DFT results

At the B3LYP-D4/C-PCM with no outer waters level, the aqueous [Pt(C2H4NO2)(H2O)2]⁺ ion (square planar, singlet, ligand bound by 1 amine N and 1 carboxyl O; ligand, in any protonation state: glycinate) shows a highest harmonic frequency of 3772 cm^-1.

At the B3LYP-D4/C-PCM with no outer waters level, [CeCl2(OH)(H2O)5](aq) (dodecahedral, doublet) shows a highest harmonic frequency of 3835 cm^-1.

According to B3LYP-D4/C-PCM with no outer waters, aqueous [Ta(C7H5O2)(OH)4(H2O)] (distorted octahedral, singlet, ligand bound by 1 carboxyl O; ligand, in any protonation state: benzoate) has a highest harmonic frequency of 3830 cm^-1.

At the B3LYP-D4/C-PCM with no outer waters level, the aqueous [TiF2(H2O)4]⁺ ion (octahedrally coordinated, doublet spin state) shows a highest harmonic frequency of 3818 cm^-1.

According to B3LYP-D4/C-PCM with no outer waters, [TiO(SO4)(H2O)4](aq) (distorted octahedral, singlet, ligand bound by 1 sulfuryl O; ligand, in any protonation state: sulfate) has a highest harmonic frequency of 3817 cm^-1.

At the B3LYP-D4/C-PCM with no outer waters level, the dication [Ni(NH3)6]²⁺ in water (triplet state, octahedral geometry) shows a highest harmonic frequency of 3570 cm^-1.

At the B3LYP-D4/C-PCM with no outer waters level, [CrF(OH)2(H2O)3](aq) (oct., spin mult. 4) shows a highest harmonic frequency of 3821 cm^-1.

According to B3LYP-D4/C-PCM with no outer waters, [Sr(C6H4O2)(H2O)6](aq) (distorted dodecahedral, singlet, ligand bound by 2 phenolic O; ligand, in any protonation state: catecholate) has a highest harmonic frequency of 3850 cm^-1.

According to B3LYP-D4/C-PCM with no outer waters, aqueous [In(CH3S)(H2O)5]²⁺ (distorted octahedral, singlet, ligand bound by 1 thiol S; ligand, in any protonation state: methanethiolate) has a highest harmonic frequency of 3804 cm^-1.

At the B3LYP-D4/C-PCM with no outer waters level, the aqueous [Fe(C4H5NO4)(H2O)3]⁺ ion (octahedral, sextet, ligand bound by 1 amine N and 2 carboxyl O; ligand, in any protonation state: L-aspartate) shows a highest harmonic frequency of 3810 cm^-1.

At the B3LYP-D4/C-PCM with no outer waters level, the dication [Sn(C2H8N2)(H2O)2]²⁺ in water (distorted seesaw, singlet, ligand bound by 2 amine N; ligand, in any protonation state: ethylenediamine) shows a highest harmonic frequency of 3821 cm^-1.

At the B3LYP-D4/C-PCM with no outer waters level, [Cd(C4H4O6)(H2O)5](aq) (capped trigonal prismatic, singlet, ligand bound by 1 alcohol OH and 1 carboxyl O, protonated at alcohol O and coordinated alcohol O; ligand, in any protonation state: L-tartrate) shows a highest harmonic frequency of 3834 cm^-1.

At the B3LYP-D4/C-PCM with no outer waters level, [Si(C2O4)(OH)3]− in water (trigonal bipyramidal, singlet, ligand bound by 2 carboxyl O; ligand, in any protonation state: oxalate) shows a highest harmonic frequency of 3822 cm^-1.

At the B3LYP-D4/C-PCM with no outer waters level, the dication [TiF(OH)(H2O)4]²⁺ in water (octahedral, S = 0) shows a highest harmonic frequency of 3818 cm^-1.

At the B3LYP-D4/C-PCM with no outer waters level, [ZrF(OH)3(H2O)2](aq) (distorted octahedral, S = 0) shows a highest harmonic frequency of 3844 cm^-1.

At the B3LYP-D4/C-PCM with no outer waters level, the dication [CrCl(H2O)5]²⁺ in water (oct., spin mult. 4) shows a highest harmonic frequency of 3792 cm^-1.

At the B3LYP-D4/C-PCM with no outer waters level, [Ti(H2PO2)(OH)3(H2O)2](aq) (distorted octahedral, singlet, ligand bound by 1 O; ligand, in any protonation state: hypophosphite) shows a highest harmonic frequency of 3827 cm^-1.

According to B3LYP-D4/C-PCM with no outer waters, [TaF4(OH)(H2O)](aq) (octahedral, S = 0) has a highest harmonic frequency of 3856 cm^-1.

At the B3LYP-D4/C-PCM with no outer waters level, [Sb(NH3)(OH)3](aq) (disphenoidal geometry, multiplicity 1) shows a highest harmonic frequency of 3780 cm^-1.

At the B3LYP-D4/C-PCM with no outer waters level, [TeCl2(OH)2(H2O)](aq) (distorted tetragonal pyramidal, singlet) shows a highest harmonic frequency of 3824 cm^-1.

At the B3LYP-D4/C-PCM with no outer waters level, the dication [Hf(HPO4)(H2O)6]²⁺ in water (dodecahedral, singlet, ligand bound by 2 phosphoryl O, protonated at phosphoryl O; ligand, in any protonation state: phosphate) shows a highest harmonic frequency of 3807 cm^-1.

According to B3LYP-D4/C-PCM with no outer waters, [PO(OH)3](aq) (four-coordinate tetrahedral, total spin 0) has a highest harmonic frequency of 3746 cm^-1.

At the B3LYP-D4/C-PCM with no outer waters level, aqueous [NiBr(H2O)5]⁺ (octahedral, triplet) shows a highest harmonic frequency of 3824 cm^-1.

At the B3LYP-D4/C-PCM with no outer waters level, the aqueous species C6H9NO6 (singlet, protonated at amine N and carboxyl O ×2; ligand, in any protonation state: nitrilotriacetate) shows a highest harmonic frequency of 3686 cm^-1.

According to B3LYP-D4/C-PCM with no outer waters, aqueous [TiO(C4H6O6)(H2O)4]²⁺ (distorted octahedral, singlet, ligand bound by 1 carboxyl O, protonated at alcohol O ×2 and carboxyl O ×2; ligand, in any protonation state: L-tartrate) has a highest harmonic frequency of 3805 cm^-1.

At the B3LYP-D4/C-PCM with no outer waters level, aqueous [VO(H3SiO4)(OH)(H2O)3]⁺ (distorted octahedral, singlet, ligand bound by 1 O, protonated at O ×3; ligand, in any protonation state: silicate) shows a highest harmonic frequency of 3828 cm^-1.

According to B3LYP-D4/C-PCM with no outer waters, aqueous [Bi(C2H5NO2)(OH)(H2O)3]²⁺ (distorted pentagonal pyramidal, singlet, ligand bound by 2 carboxyl O, protonated at amine N; ligand, in any protonation state: glycinate) has a highest harmonic frequency of 3813 cm^-1.

At the B3LYP-D4/C-PCM with no outer waters level, [Bi(OH)3](aq) (three-coordinate pyramidal, singlet) shows a highest harmonic frequency of 3768 cm^-1.

At the B3LYP-D4/C-PCM with no outer waters level, [MnF5]2- (solvent: water) (square pyramidal, quintet) shows a highest harmonic frequency of 524 cm^-1.

At the B3LYP-D4/C-PCM with no outer waters level, aqueous [Au(NH3)2(OH)(H2O)]²⁺ (square planar, singlet) shows a highest harmonic frequency of 3740 cm^-1.

At the B3LYP-D4/C-PCM with no outer waters level, the dication [Zr(H3SiO4)(OH)(H2O)6]²⁺ in water (dodecahedral, singlet, ligand bound by 1 O, protonated at O ×3; ligand, in any protonation state: silicate) shows a highest harmonic frequency of 3831 cm^-1.

At the B3LYP-D4/C-PCM with no outer waters level, [WO2Cl2(OH)(H2O)]− in water (distorted octahedral, S = 0) shows a highest harmonic frequency of 3805 cm^-1.